| compound | space group | functional | result |
|---|---|---|---|
| Rb₂WBr₄Cl₂ | C2/m, No. 12 | r²SCAN+U+rVV10 | VBM-referenced center of mass of the occupied Cl 3p partial DOS -2.77 eV |
| Rb2KUSe4 | P2/m | r²SCAN+rVV10 | VBM-referenced center of mass of the occupied U 5f partial DOS -0.74 eV; Se 4p electron count per atom (filled states) 4.7; VBM-referenced center of mass of the occupied Se 4p partial DOS -1.44 eV |
| MgMnGa₄Se₈ (magnesium manganese gallium selenide) | C2, No. 5 | r²SCAN+rVV10 | VBM-referenced center of mass of the occupied Se 4p partial DOS -2.27 eV |
| GaNb₄Te₈ (gallium niobium telluride) | R3m, No. 160 | r²SCAN+rVV10 | VBM-referenced center of mass of the occupied Te 5s partial DOS -11.20 eV; Te 5p electron count per atom (filled states) 4.2; VBM-referenced center of mass of the occupied Te 5p partial DOS -2.80 eV |
| LuSeI | Pmmn, No. 59 | r²SCAN+rVV10 | VBM-referenced center of mass of the occupied I 5p partial DOS -1.68 eV |
| C₆H₄Br₂S | P2₁/c, No. 14 | r²SCAN+rVV10 | VBM-referenced center of mass of the occupied Br 4p partial DOS -3.21 eV |
| CaLaCuSe₃ (calcium lanthanum copper selenide) | Cmcm, No. 63 | r²SCAN+rVV10 | VBM-referenced center of mass of the occupied Se 4p partial DOS -2.50 eV |
| BaY₂MnS₅ (barium yttrium manganese sulfide) | I4/mcm, No. 140 | DFT (r2SCAN) | VBM-referenced center of mass of the occupied S 3p partial DOS -2.54 eV |
| RbInGa2I8 | P-3 | r²SCAN+rVV10 | VBM-referenced center of mass of the occupied Ga 4s partial DOS -7.50 eV; Ga 4p electron count per atom (filled states) 1.8; I 5p electron count per atom (filled states) 5.2; VBM-referenced center of mass of the occupied I 5p partial DOS -2.06 eV |
| FrBiTe2 | R-3m | r²SCAN+rVV10 | VBM-referenced center of mass of the occupied Te 5p partial DOS -1.24 eV |
| PbAu₂S₄ (lead gold sulfide) | I4₁/a, No. 88 | DFT (r2SCAN) | VBM-referenced center of mass of the occupied S 3p partial DOS -2.86 eV |
| BaPb₅Te₆ (barium lead telluride) | C2/m, No. 12 | r²SCAN+rVV10 | VBM-referenced center of mass of the occupied Te 5s partial DOS -10.26 eV; Te 5p electron count per atom (filled states) 4.6; VBM-referenced center of mass of the occupied Te 5p partial DOS -1.60 eV |